First-principles data

compound & space group & theory & mean Bader atomic volume of strontium [Å³] & mean Bader atomic volume of rhodium [Å³] & mean Bader atomic volume of gallium [Å³] & mean Bader atomic volume of antimony [Å³] \\
\hline
tetragonal Sr$_{2}$Rh$_{4}$GaSb$_{3}$ & P-4m2, tetragonal & r2SCAN meta-GGA & 18.2 & 22.1 & 16.5 & 23.5 \\